First-principles data

An ultrathin sheet of orthorhombic HfSnS4 in Pmc21 (1-layer) was studied in vdW-DF-cx, where its EA equals 6.20 eV.

Within WC, an α-cristobalite SiO2(1 0 1) slab in P41212 (12.3 Å thick film) is found to have an EA of 2.22 eV. Experiment gives SiO2 (phase not stated) an electron affinity of 0.9 eV.

Within DFT (r2SCAN), a rhombohedral KLaSSe(11-20) slab in R3m (4.3 Å thick film) is found to have an EA of 1.70 eV.

Within r2SCAN+D3(BJ), a sheet of MgPbBr4 in P2/m (1 layer) is found to have an EA of 3.42 eV.

The (11-20) surface of CsLiTlBi in R3m (9.8 Å film) was studied in BEEF-vdW, where its EA equals 2.80 eV.

an orthorhombic CdHg2SSe2(1 0 0) slab in Cmc21 (12.8 Å thick film) was studied in vdW-DF2, where its EA equals 5.26 eV.

Within rSCAN, a rhombohedral Li4ZnN2(11-20) slab in R-3m (9.0 Å thick film) is found to have an EA of 2.57 eV.

Within HSEsol, an orthorhombic MgNiO3(1 0 0) slab in Pnma (10.2 Å thick film) (remark: doubtful: this k-mesh is coarse for a metal) is found to have an EA of 6.37 eV.

A sheet of Sb4S2SeTe3 in Cm (1 layer) was studied in GAM (remark: doubtful), where its EA equals 4.90 eV.

Within DFT (r2SCAN), a tetragonal BaCuSeF(1 0 0) slab in P4/nmm (4.2 Å thick film) is found to have an EA of 2.36 eV.

Within optPBE-vdW, a hexagonal SrCuSb(11-20) slab in P63/mmc (6.7 Å thick film) is found to have an EA of 3.68 eV.

Within rev-vdW-DF2, an ultrathin sheet of trigonal Sc2S3 in P-3m1 (3-layer stack) is found to have an EA of 5.38 eV.

Within DFT (r2SCAN), a double perovskite Sr2ScNbO6(0 1 0) slab in P21/c (8.5 Å thick film) is found to have an EA of 2.83 eV.

Within DFT-PBEsol, a cubic BaSrSi(1 1 0) slab in F-43m (10.9 Å thick film) is found to have an EA of 2.47 eV.

a monoclinic Rb5Cl4I(1 0 0) slab in C2/m (13.6 Å thick film) was studied in LAK, where its EA equals 0.84 eV.

a tetragonal SnPtO4(1 1 0) slab in I41md (9.3 Å thick film) was studied in r2SCAN+rVV10, where its EA equals 6.35 eV.